AlB2-type titanium diboride (#191), for T = 300 K | DFT (r2SCAN) | percentage ratio of third-order to harmonic forces under classical thermal sampling: 11 | four-phonon percentage of the total scattering rate of heat-carrying phonons: 1 | wave-like tunneling share of κ_L in percent: 0.00
rhombohedral KCrO2 (potassium chromite) (#166), for T = 600 K | r2SCAN+U | percentage ratio of third-order to harmonic forces under classical thermal sampling: 21 | four-phonon percentage of the total scattering rate of heat-carrying phonons: 14 | wave-like tunneling share of κ_L in percent: 2
orthorhombic Na2LiGaAs2 (#64), for T = 300 K | DFT (r2SCAN) | percentage ratio of third-order to harmonic forces under classical thermal sampling: 24 | four-phonon percentage of the total scattering rate of heat-carrying phonons: 11 | wave-like tunneling share of κ_L in percent: 9
orthorhombic SrLu2O4 (strontium lutetium oxide) (#63), for T = 600 K | DFT (r2SCAN) | percentage ratio of third-order to harmonic forces under classical thermal sampling: 22 | four-phonon percentage of the total scattering rate of heat-carrying phonons: 13 | wave-like tunneling share of κ_L in percent: 11